Calculated properties

* SmRu2 in Fd-3m: r2SCAN meta-GGA interband ε2 (3 eV) 15, interband ε2 (5 eV) 10
* HfTi2Se6 in P-31m: r2SCAN+rVV10 interband ε2 (3 eV) 6.1, interband ε2 (5 eV) 7.0